Simulation summary

Crystal & System & Theory & Remark & Result \\
\hline
amorphous Ga-Zn-O with Ga:Zn = 1:1 & O atom (bonded to 3 Ga and 1 Zn; 3.53 Å from the defect) at interstitial H (charge -1; as a hydroxyl; nearest metals Zn at 2.4 Å, Zn at 2.4 Å, Zn at 2.5 Å, Zn at 2.6 Å and Ga at 2.7 Å) & HSE06 on r²SCAN geometries & such values missed their lab check; a learned potential made the glass; metals trap two of the electrons; includes a lasting rearrangement of the glass & ¹⁷O quadrupole coupling C_Q (eQV_zz/h) 2.39 MHz \\
amorphous indium gallium zinc oxide with an atomic ratio of In:Ga:Zn = 2:3:1 & O atom (bonded to 1 In, 1 Ga and 1 Zn at 1.85 to 2.11 Å), defect-free, quenched sample 7 & LAK on r²SCAN geometries & such values missed their lab check; a learned potential made the glass & ¹⁷O quadrupole coupling C_Q (eQV_zz/h) 3.66 MHz \\
amorphous In2O3 & O atom (bonded to 4 In; 3.77 Å from the defect) at interstitial H (charge +1; as a hydroxyl; nearest metals In at 2.4 Å, In at 2.6 Å, In at 2.7 Å, In at 2.9 Å and In at 3.0 Å) & LAK on r²SCAN geometries & such values missed their lab check; a learned potential made the glass & ¹⁷O quadrupole coupling C_Q (eQV_zz/h) 1.51 MHz \\
amorphous Ga-Zn-O with Ga:Zn = 1:2 & O atom (bonded to 1 Ga and 2 Zn; 3.98 Å from the defect) at an O vacancy with one H 2.1 Å away (charge +1; as H on metal; the missing O was bonded to 3 Ga; the metals nearest to the vacant site are Ga at 1.9 Å, Ga at 2.2 Å, Ga at 2.4 Å, Zn at 2.6 Å and Zn at 2.7 Å) & LAK on r²SCAN geometries & such values missed their lab check; a learned potential made the glass & ¹⁷O quadrupole coupling C_Q (eQV_zz/h) 4.68 MHz \\
amorphous In-Ga-O with In:Ga = 1:1 & O atom (bonded to 1 In and 3 Ga at 1.84 to 2.23 Å), defect-free, quenched sample 8 & LAK on r²SCAN geometries & such values missed their lab check; a learned potential made the glass & ¹⁷O quadrupole coupling C_Q (eQV_zz/h) 1.48 MHz \\
amorphous indium gallium zinc oxide with an atomic ratio of In:Ga:Zn = 10:1:1 & O atom (neighbours In at 2.06 Å (which has 5 O), In at 2.10 Å (5 O), In at 2.17 Å (5 O); 2.54 Å from the defect) at an O vacancy (charge 0; the missing O was bonded to 3 In and 1 Ga; nearest metals Ga at 1.5 Å, In at 2.2 Å, In at 2.2 Å, In at 2.8 Å and In at 3.6 Å) & DFT (r2SCAN) & such values missed their lab check; a learned potential made the glass; the structure isn't a minimum in HSE06; includes a lasting rearrangement of the glass & ¹⁷O quadrupole coupling C_Q (eQV_zz/h) 5.83 MHz; electric-field-gradient (EFG) asymmetry η 0.70 \\
amorphous In-Ga-O with In:Ga = 2:1 & O atom (bonded to 3 In; to 4 In without the defect; 3.01 Å from the defect) at interstitial H (charge -1; as a hydroxyl; nearest metals In at 2.5 Å, Ga at 2.7 Å, In at 2.8 Å, In at 2.8 Å and Ga at 2.9 Å) & HSE06 on r²SCAN geometries & such values missed their lab check; a learned potential made the glass; it may ionize in a larger cell; metals trap two of the electrons, and in HSE06 such forms are almost never as stable as charge +1; includes a lasting rearrangement of the glass & ¹⁷O quadrupole coupling C_Q (eQV_zz/h) 5.51 MHz \\
amorphous In-Ga-O with In:Ga = 1:5 & O atom (bonded to 1 In and 2 Ga; 3.91 Å from the defect) at interstitial H (charge -1; as H on metal; nearest metals Ga at 1.5 Å, In at 2.3 Å, Ga at 2.3 Å, Ga at 3.5 Å and Ga at 3.5 Å) & DFT (r2SCAN) & such values missed their lab check; a learned potential made the glass; usually not the lowest form at this charge; includes a lasting rearrangement of the glass; the sign means little, as η is near 1 & ¹⁷O quadrupole coupling C_Q (eQV_zz/h) 4.43 MHz; electric-field-gradient (EFG) asymmetry η 0.92 \\
amorphous Ga-Zn-O with Ga:Zn = 5:1 & O atom (bonded to 3 Ga; 2.83 Å from the defect) at an O vacancy (charge 0; the missing O was bonded to 3 Ga and 1 Zn; nearest metals Ga at 1.6 Å, Ga at 1.8 Å, Ga at 2.1 Å, Zn at 2.7 Å and Ga at 3.5 Å) & DFT (r2SCAN) & such values missed their lab check; a learned potential made the glass & ¹⁷O quadrupole coupling C_Q (eQV_zz/h) 5.43 MHz; electric-field-gradient (EFG) asymmetry η 0.31 \\
amorphous In-Ga-O with In:Ga = 1:2 & O atom (bonded to 3 Ga; 2.74 Å from the defect) at an O vacancy holding one H (charge -1; as H on metal; the missing O was bonded to 2 In and 2 Ga; nearest metals In at 1.8 Å, Ga at 2.0 Å, In at 2.1 Å, Ga at 2.5 Å and Ga at 3.7 Å) & HSE06 on r²SCAN geometries & such values missed their lab check; a learned potential made the glass; metals trap two of the electrons, and in HSE06 such forms are almost never as stable as charge +1 & ¹⁷O quadrupole coupling C_Q (eQV_zz/h) 5.93 MHz \\
amorphous indium gallium zinc oxide with an atomic ratio of In:Ga:Zn = 4:1:1 & O atom (bonded to 1 In, 1 Ga and 1 Zn; 2.83 Å from the defect) at an O vacancy holding two H (charge +2; as one H on metal and a hydroxyl; the missing O was bonded to 3 In and 1 Zn; nearest metals In at 2.1 Å, In at 2.3 Å, Zn at 2.3 Å, In at 2.6 Å and Ga at 3.3 Å) & HSE06 on r²SCAN geometries & such values missed their lab check; a learned potential made the glass & ¹⁷O quadrupole coupling C_Q (eQV_zz/h) 4.97 MHz \\
amorphous indium gallium zinc oxide with an atomic ratio of In:Ga:Zn = 3:2:1 & O atom (bonded to 2 In and 2 Ga; 3.87 Å from the defect) at interstitial H (charge +1; as a hydroxyl; nearest metals Ga at 2.4 Å, In at 2.5 Å, In at 2.8 Å, In at 2.9 Å and In at 3.0 Å) & HSE06 on r²SCAN geometries & such values missed their lab check; a learned potential made the glass; the sign means little, as η is near 1 & ¹⁷O quadrupole coupling C_Q (eQV_zz/h) -3.38 MHz \\
amorphous In-Ga-Zn oxide (In:Ga:Zn = 3:1:1) & O atom (bonded to 2 In and 2 Zn; 2.81 Å from the defect) at interstitial H (charge +1; as a hydroxyl; nearest metals Ga at 2.4 Å, Zn at 2.4 Å, Zn at 2.7 Å, In at 3.0 Å and In at 3.2 Å) & LAK on r²SCAN geometries & such values missed their lab check; a learned potential made the glass & ¹⁷O quadrupole coupling C_Q (eQV_zz/h) 1.72 MHz \\
amorphous indium gallium zinc oxide with an atomic ratio of In:Ga:Zn = 2:1:1 & O atom (bonded to 1 In, 1 Ga and 2 Zn; to 1 In, 1 Ga and 1 Zn without the defect; 2.65 Å from the defect) at an O vacancy with one H 2.2 Å away (charge -1; as H on metal; the missing O was bonded to 1 In and 2 Ga; the metals nearest to the vacant site are Ga at 1.0 Å, Ga at 1.8 Å, In at 2.7 Å, In at 3.0 Å and Zn at 3.4 Å) & LAK on r²SCAN geometries & such values missed their lab check; a learned potential made the glass; metals trap two of the electrons, and in HSE06 such forms are almost never as stable as charge +1 & ¹⁷O quadrupole coupling C_Q (eQV_zz/h) 2.57 MHz \\
amorphous In-Zn-O with In:Zn = 1:3 & O atom (bonded to 2 In and 2 Zn; 4.00 Å from the defect) at interstitial H (charge -1; as H on metal; nearest metals Zn at 1.6 Å, In at 1.9 Å, Zn at 2.7 Å, Zn at 3.0 Å and Zn at 3.1 Å) & HSE06 on r²SCAN geometries & such values missed their lab check; a learned potential made the glass; usually not the lowest form at this charge & ¹⁷O quadrupole coupling C_Q (eQV_zz/h) 3.78 MHz \\
amorphous Ga-Zn-O with Ga:Zn = 1:5 & O atom (bonded to 4 Zn at 1.96 to 2.03 Å) (the highest in coupling of 3 such), defect-free, quenched sample 7 & r²SCAN with semicore states & such values missed their lab check; a learned potential made the glass & ¹⁷O quadrupole coupling C_Q (eQV_zz/h) -2.30 MHz \\
amorphous In-Zn-O with In:Zn = 1:5 & O atom (bonded to 4 Zn; 3.15 Å from the defect) at an O vacancy (charge +2; the missing O was bonded to 4 Zn; nearest metals Zn at 2.1 Å, Zn at 2.4 Å, Zn at 2.5 Å, Zn at 3.1 Å and Zn at 3.2 Å) & DFT (r2SCAN) & such values missed their lab check; a learned potential made the glass; includes a lasting rearrangement of the glass & ¹⁷O quadrupole coupling C_Q (eQV_zz/h) 2.46 MHz; electric-field-gradient (EFG) asymmetry η 0.86 \\
amorphous Ga2O3 & O atom (bonded to 3 Ga; 3.14 Å from the defect) at an O vacancy holding two H (charge 0; as two H on metals; the missing O was bonded to 3 Ga; nearest metals Ga at 1.7 Å, Ga at 2.1 Å, Ga at 2.9 Å, Ga at 3.2 Å and Ga at 3.5 Å) & DFT (r2SCAN) & such values missed their lab check; a learned potential made the glass & ¹⁷O quadrupole coupling C_Q (eQV_zz/h) -5.01 MHz; electric-field-gradient (EFG) asymmetry η 0.81 \\
amorphous indium gallium zinc oxide with an atomic ratio of In:Ga:Zn = 1:2:1 & O atom (bonded to 1 In and 2 Ga; 3.62 Å from the defect) at an O vacancy (charge 0; the missing O was bonded to 1 In, 1 Ga and 1 Zn; nearest metals Ga at 1.7 Å, Zn at 1.7 Å, In at 2.9 Å, Ga at 3.1 Å and Ga at 3.2 Å) & HSE06 on r²SCAN geometries & such values missed their lab check; a learned potential made the glass; includes a lasting rearrangement of the glass & ¹⁷O quadrupole coupling C_Q (eQV_zz/h) 5.23 MHz \\
underdense amorphous InGaZnO4 of density 5.24 g/cm³ & O atom (bonded to 1 In, 1 Ga and 2 Zn; 2.95 Å from the defect) at an O vacancy (charge +2; the missing O was bonded to 1 In, 1 Ga and 1 Zn; nearest metals Ga at 2.4 Å, In at 2.5 Å, Zn at 2.6 Å, Ga at 2.8 Å and Zn at 3.3 Å) & DFT (r2SCAN) & such values missed their lab check; a learned potential made the glass & ¹⁷O quadrupole coupling C_Q (eQV_zz/h) 3.11 MHz; electric-field-gradient (EFG) asymmetry η 0.26 \\
amorphous In-Ga-Zn oxide (In:Ga:Zn = 1:4:1) & O atom (bonded to 3 Ga; 2.79 Å from the defect) at an O vacancy holding one H (charge +1; as H on metal; the missing O was bonded to 1 In, 1 Ga and 1 Zn; nearest metals Ga at 1.9 Å, In at 2.2 Å, Zn at 2.2 Å, Ga at 3.4 Å and Ga at 3.6 Å) & LAK on r²SCAN geometries & such values missed their lab check; a learned potential made the glass & ¹⁷O quadrupole coupling C_Q (eQV_zz/h) 4.95 MHz \\
amorphous indium gallium zinc oxide with an atomic ratio of In:Ga:Zn = 1:1:4 & O atom (bonded to 2 In and 2 Zn; 3.98 Å from the defect) at interstitial H (charge -1; as H on metal; nearest metals Zn at 1.8 Å, Ga at 1.8 Å, Zn at 2.2 Å, Zn at 2.5 Å and Zn at 2.7 Å) & LAK on r²SCAN geometries & such values missed their lab check; a learned potential made the glass; usually not the lowest form at this charge & ¹⁷O quadrupole coupling C_Q (eQV_zz/h) 2.26 MHz \\
amorphous indium gallium zinc oxide with an atomic ratio of In:Ga:Zn = 5:1:6 & O atom (bonded to 2 In and 2 Zn; 3.37 Å from the defect) at an O vacancy with one H 2.0 Å away (charge -1; as H on metal; the missing O was bonded to 1 In, 1 Ga and 1 Zn; the metals nearest to the vacant site are Zn at 1.6 Å, Ga at 1.7 Å, In at 2.3 Å, Zn at 3.4 Å and In at 3.4 Å) & DFT (r2SCAN) & such values missed their lab check; a learned potential made the glass; it may ionize in a larger cell; metals trap two of the electrons, and in HSE06 such forms are almost never as stable as charge +1; the sign means little, as η is near 1 & ¹⁷O quadrupole coupling C_Q (eQV_zz/h) 3.32 MHz; electric-field-gradient (EFG) asymmetry η 0.92 \\
amorphous In-Zn oxide (In:Zn = 2:1) & O atom (bonded to 1 In and 3 Zn; 2.75 Å from the defect) at interstitial H (charge +1; as a hydroxyl; nearest metals Zn at 2.3 Å, Zn at 2.4 Å, In at 2.7 Å, Zn at 2.9 Å and In at 2.9 Å) & LAK on r²SCAN geometries & such values missed their lab check; a learned potential made the glass & ¹⁷O quadrupole coupling C_Q (eQV_zz/h) 4.05 MHz \\
amorphous In-Ga-Zn oxide (In:Ga:Zn = 1:1:2) & O atom (bonded to 1 In, 1 Ga and 1 Zn; 3.14 Å from the defect) at interstitial H (charge +1; as a hydroxyl; nearest metals Ga at 2.5 Å, In at 2.7 Å, Zn at 2.7 Å, Zn at 2.7 Å and Zn at 2.9 Å) & DFT (r2SCAN) & such values missed their lab check; a learned potential made the glass & ¹⁷O quadrupole coupling C_Q (eQV_zz/h) 5.20 MHz; electric-field-gradient (EFG) asymmetry η 0.52 \\
amorphous Ga-Zn-O with Ga:Zn = 2:1 & O atom (bonded to 2 Ga and 1 Zn; 3.32 Å from the defect) at interstitial H (charge -1; as a hydroxyl; nearest metals Zn at 2.4 Å, Ga at 2.4 Å, Ga at 2.4 Å, Zn at 2.5 Å and Ga at 2.6 Å) & HSE06 on r²SCAN geometries & such values missed their lab check; a learned potential made the glass; metals trap two of the electrons; includes a lasting rearrangement of the glass & ¹⁷O quadrupole coupling C_Q (eQV_zz/h) 6.04 MHz \\
amorphous In-Zn-O with In:Zn = 1:2 & O atom (bonded to 2 In and 2 Zn; 3.30 Å from the defect) at an O vacancy (charge +2; the missing O was bonded to 1 In and 3 Zn; nearest metals Zn at 2.0 Å, Zn at 2.1 Å, Zn at 2.5 Å, In at 2.8 Å and In at 2.9 Å) & HSE06 on r²SCAN geometries & such values missed their lab check; a learned potential made the glass; includes a lasting rearrangement of the glass & ¹⁷O quadrupole coupling C_Q (eQV_zz/h) -4.21 MHz \\
amorphous indium gallium zinc oxide with an atomic ratio of In:Ga:Zn = 2:1:3 & O atom (bonded to 2 In and 2 Zn; 3.79 Å from the defect) at an O vacancy (charge 0; the missing O was bonded to 2 In and 2 Zn; nearest metals Zn at 1.4 Å, In at 1.8 Å, Zn at 1.9 Å, In at 2.5 Å and In at 3.5 Å) & DFT (r2SCAN) & such values missed their lab check; a learned potential made the glass & ¹⁷O quadrupole coupling C_Q (eQV_zz/h) 2.44 MHz; electric-field-gradient (EFG) asymmetry η 0.46 \\
amorphous In-Ga-Zn oxide (In:Ga:Zn = 2:1:2) & O atom (bonded to 2 In and 2 Zn; 3.34 Å from the defect) at an O vacancy (charge +2; the missing O was bonded to 1 In and 3 Zn; nearest metals Zn at 1.9 Å, Zn at 2.4 Å, Zn at 2.4 Å, In at 2.6 Å and Zn at 3.1 Å) & DFT (r2SCAN) & such values missed their lab check; a learned potential made the glass & ¹⁷O quadrupole coupling C_Q (eQV_zz/h) 2.93 MHz; electric-field-gradient (EFG) asymmetry η 0.79 \\
amorphous indium gallium zinc oxide with an atomic ratio of In:Ga:Zn = 1:3:6 & O atom (bonded to 1 Ga and 3 Zn; 2.47 Å from the defect) at an O vacancy with one H 4.2 Å away (charge -1; as H on metal; the missing O was bonded to 1 Ga and 3 Zn; the metals nearest to the vacant site are Zn at 1.4 Å, Zn at 1.4 Å, Zn at 1.6 Å, Zn at 3.4 Å and Zn at 3.4 Å) & LAK on r²SCAN geometries & such values missed their lab check; a learned potential made the glass; metals trap two of the electrons, and in HSE06 such forms are almost never as stable as charge +1; the sign means little, as η is near 1 & ¹⁷O quadrupole coupling C_Q (eQV_zz/h) 3.77 MHz \\
amorphous indium gallium zinc oxide with an atomic ratio of In:Ga:Zn = 1:3:2 & O atom (bonded to 2 Ga and 1 Zn; 3.01 Å from the defect) at an O vacancy (charge +2; the missing O was bonded to 2 Ga and 1 Zn; nearest metals Ga at 1.9 Å, Zn at 2.6 Å, Ga at 2.6 Å, Ga at 3.3 Å and Zn at 3.4 Å) & LAK on r²SCAN geometries & such values missed their lab check; a learned potential made the glass & ¹⁷O quadrupole coupling C_Q (eQV_zz/h) 3.84 MHz \\
amorphous In-Zn-O with In:Zn = 1:1 & O atom (bonded to 2 In and 2 Zn; to 1 In and 2 Zn without the defect; 2.86 Å from the defect) at interstitial H (charge -1; as H on metal; nearest metals In at 1.8 Å, In at 1.9 Å, Zn at 2.9 Å, Zn at 3.0 Å and Zn at 3.2 Å) & LAK on r²SCAN geometries & such values missed their lab check; a learned potential made the glass; usually not the lowest form at this charge & ¹⁷O quadrupole coupling C_Q (eQV_zz/h) -1.20 MHz \\